## OsC<sub>3</sub>O<sub>3</sub>I<sub>3</sub> (space group P-1), species: CO, start: crystal
r²SCAN+D3 results
mass loss as CO in the first decomposition step: 12.8 %